First-principles data

According to DFT-LDA, MoTiN2 (P-6m2) has a lattice parameter a of 2.849 Å, a lattice parameter c of 5.305 Å, a ρ of 7.651 g/cm³, an average nearest-neighbor distance ⟨dNN⟩ of 2.112 Å and a closest atom–atom distance of 2.110 Å.
According to MACE-MPA-0+D3(BJ) (machine-learned potential), Ti2SrPbO6 (P4/mmm) has a V/N of 12.2 Å3/atom.
According to HSE06@PBE, alpha-quartz GeO2(0001) surface (P3_221) (slab thickness = 11.3 Å) has an ionization potential (IP) of 9.59 eV.
According to rigid-ion Morse (force field), the (001) surface of orthorhombic CaTiO3 (Pnma) (5.3 Å film) (remark: doubtful) has a surface energy per unit area of 1.51 J m-2.
At the DFT (PBE) level, L12 Fe3Al(111) surface (slab thickness = 10.4 Å) shows a DOS within ~0.2 eV of EF of 0.950 states/eV per atom, a degree of spin polarisation around EF of -20.52 % and a maximum local spin moment of 2.293 Bohr magnetons.
According to DFT (PBE), Ga3In3PAs5 (P3m1) (remark: doubtful) has an elastic constant C44 of 25.58 GPa, a ν_VRH of 0.286 and a Vickers hardness HV from an empirical formula of 4.121 GPa.
According to r2SCAN meta-GGA, the (100) surface of In4GaSb5 (Imm2) (4.6 Å film) has an ionization potential (IP) of 4.98 eV.
According to optB86b-vdW, Si3P4 (P63/m) (remark: doubtful: it includes the strain energy of another functional's geometry) has a formation enthalpy of 0.10 eV/atom.
At the r2SCAN meta-GGA level, the (001) surface of CrB-type CaSi (Cmcm) (5.8 Å film) (remark: doubtful: it includes the strain energy of another functional's geometry) shows a surface energy per unit area of 0.97 J m-2.
At the LDA (VWN) level, a freestanding sheet of r-BN (4-layer stack) shows a directionally averaged hole effective mass (harmonic mean) of 1.093 m₀.
At the SevenNet-0 (machine-learned potential) level, a neutral O monovacancy (site 6 of 6) in AlGa3O6 (Cm) (30-atom supercell, referenced to the pure elements) shows an E_f of 5.17 eV.
At the vdW-DF level, Bi at the Sn position in SnTiBa2O6 (Fm-3m) (substituted fraction x = 1/4) (remark: doubtful) shows a net spin magnetic moment per cell of 0.407 Bohr magnetons and a maximum local spin moment of 0.076 Bohr magnetons.